crystal, symmetry, functional, calculated band-gap energy [eV], observed
In2Te3, P3m1, HSEsol, 0.00, "In2Te3 (α, F-43m): band gap 1.1 eV (298 K)"
SrAl2HfO6, "P4/mmm, no. 123", HSE06@PBE, 3.95, -